Computed values

Task: estimate the HSEsol result for Cs2ThSe3 (space group P21/m).
Answer: calculated electronic band gap 2.66 eV

Q: What does r2SCAN+rVV10 give for cubic sodium molybdenum oxide NaMoO3 (space group Pm-3m)?
A: The shear modulus is 111 GPa and the Young's modulus (Y) is 286 GPa.

Q: What does DFT (r2SCAN) give for K2Sn3O7 (space group Pnma)?
A: The atomic volume is 14.1 Å³ per atom.

Task: estimate the DFT (r2SCAN) result for monoclinic sodium tantalum nitride Na3Ta8N12 (space group C2/m).
Answer: shear modulus 129 GPa and Young's modulus (Y) 316 GPa

Q: What does r2SCAN+rVV10 give for monoclinic thallium indium bromide TlInBr3 (space group P21/c)?
A: The formation energy is -0.91 eV per atom.

Q: What does DFT (r2SCAN) give for the (11-1) surface of Ag2AlTe3 (space group Cc)?
A: The specific surface energy is 0.30 J/m2.

Q: What does r2SCAN+rVV10 give for orthorhombic lithium cadmium aluminum telluride LiCdAlTe3 (space group C222)?
A: The magnetic moment is 0.00 μ_B/atom.

Q: What does r2SCAN+rVV10 give for monoclinic magnesium zinc scandium selenide Mg3ZnSc8Se16 (space group P2/m)?
A: The hydrogenic donor binding energy is 11.4 meV, the hydrogenic donor radius is 20.9 Å and the ε_static (point-charge screening) is 30.1.

Q: What does DFT (PBEsol) give for cubic intermetallic Ru2ZnSn (space group Fm-3m)?
A: The magnetic moment is 0.00 μ_B/atom.

Task: estimate the r2SCAN+U+rVV10 result for GdTi16Ge15O47N (space group P1).
Answer: formation energy -2.47 eV per atom

Task: estimate the a calculation of effective masses (r2SCAN on HSE06's structure, without spin-orbit coupling) result for Pb16HgZr15O48 (space group P1) (remark: or more).
Answer: maximum directional electron effective mass 50 m_e

Task: estimate the r2SCAN+rVV10 result for orthorhombic B2SO6 (space group Ibam).
Answer: atomic volume 9.5 Å³ per atom

Task: estimate the DFT (r2SCAN) result for orthorhombic lithium bismuth selenide Li7BiSe2 (space group Ibam).
Answer: magnetic moment 0.00 μ_B/atom

Task: estimate the HSEsol result for triclinic Mg11InSe8S4 (space group P1).
Answer: formation energy -1.35 eV per atom

Q: What does RPBE give for the (110) trirutile-type nickel tantalate surface (slab: large)?
A: The RPBE E_ad(CO) is -0.50 eV.

Q: What does DFT (r2SCAN) give for orthorhombic titanium vanadium oxide TiV2O4 (space group Cmmm)?
A: The K_0 is 133 GPa.